First-principles data

ωB97M-V//ωB97X-D3(BJ) predicts that gaseous LaCl3(SMe2) (name: trichloro(dimethyl sulfide)lanthanum) has a La 5d character of the excess-electron orbital in the relaxed anion of 50 %, a La 6s character of the excess-electron orbital in the relaxed anion of 29 %, a residual weight of the relaxed anion's extra-electron orbital after projecting out the occupied free-atom shells of 14 % and a √⟨r²⟩ of the excess-electron orbital at the anion's equilibrium structure of 2.4 Å.